Simulation summary

| crystal | space group | system | theory | strain normal to the (001) plane [%] |
|---|---|---|---|---|
| Ga3P2As | I-4m2 | -2% biaxial strain in the (001) plane | r2SCAN | 1.701 |
| tetragonal Al2GeSe | I-42d, #122 | +3% (001) biaxial strain | r2SCAN | -2.834 |
| tetragonal BeCN2 | I-4m2, #119 | +3% (001) biaxial strain | r2SCAN | -1.079 |
| Sr3Sc2O5S | P4/mmm | +0.75% biaxial strain in the (001) plane | r2SCAN | -0.662 |
| α-SeO2 | - | -2% (001) biaxial strain | r2SCAN+D3(BJ) | 0.187 |
| tetragonal NiPt5Fe2 | I4/mmm, #139 | -2.4% (001) biaxial strain | r2SCAN | 2.782 |
| tetragonal Mg5SSe4 | I4/mmm, #139 | +1.5% (001) biaxial strain | r2SCAN | -0.866 |
| tetragonal MgLa2Y | P4mm, #99 | +0.8% (001) biaxial strain | r2SCAN | -1.140 |
| TaNbCu3Al3 | P4mm | -3% biaxial strain in the (001) plane | r2SCAN | 3.248 |
| Cs2SeCl4Br2 | I4/mmm | -3% biaxial strain in the (001) plane | r2SCAN | 2.932 |
| tetragonal Rh5Zn | P4/mmm, #123 | +0.8% (001) biaxial strain | r2SCAN | -0.946 |
| tetragonal Sr2CuZnO4 | P4/mmm, #123 | +1% (001) biaxial strain | r2SCAN | -0.492 |